Within r2SCAN+rVV10, HF-dosed hydroxylated m-ZrO₂(1̄11), 4.5 bridging OH/nm² before dosing and 0.8 HF/nm² adsorbed (1.33 nm² surface cell) (remark: a rebuilt layer, which a real surface needn't reach; from a provisional projection) is found to have a mean ICOHP of the intact back bonds to Zr before the modification (surface O bonded to 1 H of the added atoms) of -2.55 eV and a mean ICOHP of the intact back bonds to Zr after the modification (surface O bonded to 1 H of the added atoms) of -2.73 eV.